Calculated properties

## CCH2CH2C adsorbed on Ir(111)
RPBE//rev-vdW-DF2 results
remark: the same calculation in rev-vdW-DF2 missed its lab check
formation energy (against CH4(g) and H2(g)): 4.03 eV

## an O vacancy holding two H in amorphous InGaZnO4, mean over sites, Fermi level at the conduction band minimum, against ½O2 and ½H2
r2SCAN results
remark: a learned potential made the glass; not checked against measurements
formation energy (charge +2): 2.44 eV

## single Mo vacancy at the bcc-Mo(321) surface, non-reconstructed surface
RPBE results
remark: not checked against measurements
formation energy (against the bulk): 0.50 eV

## SiH3SiH2SiH2 adsorbed on Si-terminated C49-TiSi2(021) (axes a < c < b)
optB88-vdW//rev-vdW-DF2 results
remark: the same calculation in rev-vdW-DF2 missed its lab check
formation energy (against SiH4(g) and H2(g)): -1.08 eV